β-Si3N4(0001) surface terminated with 6.0 NH2 and 6.0 NH per nm², band of the rock of NH2 bonded to Si (5 modes per cell) at the reacting site before the step Mo(CO)6 → Mo(CO)5* + CO, 1.5 nm² cell by PBEsol (remark: not checked against measurements; rough, from few k-points) -> sum of the two in-plane components of the infrared intensity per cell 800 km/mol
non-crystalline In–Ga–Zn oxide with [In]:[Ga]:[Zn] = 1:4:1, O atom (bonded to 3 Ga; 2.74 Å from the defect) at interstitial H (charge -1; as a hydroxyl; nearest metals Ga at 2.5 Å, Ga at 2.6 Å, In at 2.8 Å, Ga at 2.8 Å and Ga at 3.6 Å) by LAK on r²SCAN geometries (remark: such values missed their lab check; a learned potential made the glass; metals trap two of the electrons, and in HSE06 such forms are almost never as stable as charge +1) -> C_Q(¹⁷O) 4.82 MHz